Computed values

Calculations on an oxygen vacancy with 2 nearby Hf replaced by 2 Al, near the interface of monoclinic HfO2(001) with amorphous SiO2 (z = 0.7 Å into m-HfO2, with z = 0 at interface 1) with TASK (remark: one site in one model; involves a charge at which the stack's own anions bond to each other; the same calculation in HSE06 missed its lab check) yield an E_t − E_V (+2/0, m-HfO2) of 0.49 eV.